Computed values

crystal  system  theory  remark  stable charge with the Fermi level at the VBM of β-Ga2O3 [e]  stable charge state at EF = CBM of β-Ga2O3 [e]
O vacancy near the amorphous SiO2/β-Ga2O3(-201) interface  a-SiO2 side, 0.4 Å from interface 2, local coordination 2 Ga + 1 Si  HSE06  one site in one model; shallow levels aren't counted  2  0.00